DFT results

Formula & Functional & Remark & Result & lab value \\
\hline
SnO2(100) (P4_2/mnm) with a MgS(100) (Fm-3m) overlayer & r2SCAN+rVV10 with HSE06 band edges & - & barrier height for holes going from MgS to SnO2 2.74 eV; barrier height for electrons going from SnO2 to MgS 3.72 eV & - \\
6H SiC(0001)B with a Cu2O(111) (Pn-3m) overlayer & r2SCAN+rVV10 with HSE06 band edges & - & barrier height for holes going from Cu2O to SiC 0.17 eV; barrier height for electrons going from SiC to Cu2O -0.79 eV & - \\
GaN(110) (F-43m) with a SiC(110) (F-43m) overlayer & r2SCAN+rVV10 with HSE06 band edges & - & barrier height for holes going from SiC to GaN 0.63 eV; barrier height for electrons going from GaN to SiC -0.15 eV & the interface of GaN with SiC: valence band offset = 0.48 eV (in size, (0001) face, type II, capacitance-voltage); the interface of SiC with GaN: conduction band offset = 0.62 eV (in size, on 6H-SiC, type-II) \\
Sr2B2O5(001) (P2_1/c) with a MgGeP2(110) (I-42d) overlayer & r2SCAN+rVV10 with HSE06 band edges & - & barrier height for holes going from MgGeP2 to Sr2B2O5 3.57 eV; barrier height for electrons going from Sr2B2O5 to MgGeP2 -0.51 eV & - \\
AuBr(001) (P4_2/ncm) with an Ag2SO4(001) (Fddd) overlayer & r2SCAN+rVV10 with HSE06 band edges & - & barrier height for holes going from Ag2SO4 to AuBr -0.81 eV; barrier height for electrons going from AuBr to Ag2SO4 -0.15 eV & - \\
AgGaS2(103) (I-42d) with a CuAlSe2(103) (I-42d) overlayer, lattice match 2 & HSE06 & not checked against measurements & barrier height for holes going from CuAlSe2 to AgGaS2 0.59 eV; barrier height for electrons going from AgGaS2 to CuAlSe2 0.61 eV & - \\
BaGeF6(11-20) (R-3m) with an AlGaAs2(100) (P-4m2) [zincblende (110)] overlayer & r2SCAN+rVV10 with HSE06 band edges & - & barrier height for holes going from AlGaAs2 to BaGeF6 6.16 eV; barrier height for electrons going from BaGeF6 to AlGaAs2 -0.64 eV & - \\
ZnSnP2(110) (I-42d) with an AlAs(110) (F-43m) overlayer, lattice match 4 & HSE06 & this method missed its lab check & barrier height for holes going from AlAs to ZnSnP2 -0.17 eV; barrier height for electrons going from ZnSnP2 to AlAs 0.09 eV & - \\